With r²SCAN, we obtain for hcp yttrium (no spin) a formation energy of 0.04 eV/atom.
Calculations on orthorhombic ThIn (space group Pnma) with r²SCAN yield a formation energy of -0.39 eV/atom.
Calculations on orthorhombic KLuP₂S₆ (space group Fdd2) with r²SCAN yield a formation energy of -1.08 eV/atom.
With r²SCAN, we obtain for tetragonal Sr₂MnReO₆ (space group I4/mmm) a formation energy of -2.50 eV/atom.
With r²SCAN, we obtain for KPtSbTe4 (space group P2/m) (no spin) a formation energy of -0.42 eV/atom.
With r²SCAN+D4, we obtain for rhombohedral Ge₃As₂Te₆ (space group R-3m) a formation energy of 0.00 eV/atom.
With r²SCAN, we obtain for rhombohedral SiBO₃F (space group R3) a formation energy of -2.87 eV/atom.
With r²SCAN, we obtain for orthorhombic TiMn₂As (space group Cmcm) a formation energy of -0.54 eV/atom.
With r²SCAN, we obtain for tetragonal RbNaEuNbO₅ (space group P4/nmm) a formation energy of -2.75 eV/atom.
Calculations on cubic LiCuCo₄O₈ (space group F-43m) with r²SCAN yield a formation energy of -1.36 eV/atom.
Calculations on triclinic LiClO₄·H₂O (space group P1) with r²SCAN yield a formation energy of -0.76 eV/atom. Measurements on LiClO4(H2O)1 (phase not stated) find a formation enthalpy of -0.8027 eV/atom (298 K).
With r²SCAN, we obtain for orthorhombic NiCrS₂Cl (space group Pnma) a formation energy of -0.89 eV/atom.
Calculations on ScPdAl (space group Pnma) with r²SCAN yield a formation energy of -0.89 eV/atom.
With r²SCAN, we obtain for monoclinic Ca₂Ge₂F (space group C2/m) a formation energy of -1.68 eV/atom.
Calculations on tetragonal HgAu₂O₄ (space group I4₁/a) with r²SCAN+D4 yield a formation energy of -0.32 eV/atom.
Calculations on TiNbO4 (space group P-1) with r²SCAN+D4 yield a formation energy of -3.11 eV/atom.